First-principles data

When monoclinic Cd3ZnSe4 (cadmium zinc selenide) (No. 8) (ε_biax = +1% in the (010) plane) is calculated with GLLB-SC, the conduction-band effective mass is 0.10 mₑ.